Computed values

Ta2ReS4Se2 (P3m1) | LDA (remark: doubtful: it includes the strain energy of another functional's geometry) | formation energy -0.87 eV per atom